Simulation summary

a-InGaZnO4 (cooling rate 3 K/ps), O vacancy holding one H (charge 0; as H on metal; the missing O was bonded to 1 In, 1 Ga and 1 Zn; nearest metals Ga at 2.0 Å, In at 2.0 Å, Zn at 2.1 Å, Zn at 2.8 Å and Ga at 3.0 Å) / HSE (remark: not checked against measurements; a learned potential made the glass; it may ionize in a larger cell) / energy relative to the average of the states with one more and one fewer electron (positive means this form is never stable): 1.09 eV